First-principles data

At the PBE level, TaSi4C5 (R3m) shows a density of states within about 0.2 eV of the Fermi energy of 0.240 states/eV per atom.